Compound & Space group & Functional & Remark & Poisson's ratio (Hill average) \\
\hline
cubic RbReF6 & #225 & PBEsol & doubtful & 0.364 \\